[rVV10] orthorhombic ordered MgS0.2Se0.8 (space group Immm) (remark: doubtful): CBM effective mass = 0.29 m0
[r2SCAN+D3(BJ)] Cd5OS4 (space group I-4m2): volume per atom = 22.8 Å³ per atom
[rVV10] trigonal MoV2S4Se2 (space group P-3m1): compression modulus = 44 GPa
[PET-OMAD-S (machine-learned potential)] HfTi3Rh4As4 (space group P-43m): compression modulus = 158 GPa
[r²SCAN] Ti4W5 (space group P-3m1): lowest ω_opt(Γ) (< 0 if imaginary) = 79.12 cm-1
[HSE06] Ta5W (space group P4/mmm): volume per atom = 17.7 Å³ per atom
[PET-OMat-S+D3(BJ) (machine-learned potential)] GeBiTe2Se (space group C2), -1% biaxial strain in the (001) plane: lowest ω_opt(Γ) (< 0 if imaginary) = 20.38 cm-1
[PBEsol] Ag2MgSiO4 (space group I-42m): CBM effective mass = 0.31 m0